{"compound": "YCuZnAl₂", "space_group": "I4mm", "method": "OFR2", "remark": "doubtful: it includes the strain energy of another functional's geometry", "formation energy [eV atom⁻¹]": -0.5}